Computed values

1. (10-10)-oriented Cu2Al3 surface (P-3m1), 14.4 Å thick film: DFT-PBE nearest-neighbor distance averaged over all atoms 2.481 Å, slab thickness between the outermost nuclei 13.33 Å, shortest interatomic contact 2.463 Å
2. (11-20)-oriented InAlN2 surface (R-3m), 9.2 Å thick film: DFT-PBEsol specific surface energy 2.0 J m-2
3. Fe3Ni2Au3 (P2/m): DFT (LDA) (remark: doubtful) electronic density of states near the Fermi level (within about 0.4 eV) 0.984 states/eV per atom
4. YAuGe (Cmc21), yttrium-site hafnium, 1 out of 8: DFT-r2SCAN electronic density of states near the Fermi level (within about 0.4 eV) 0.254 states/eV per atom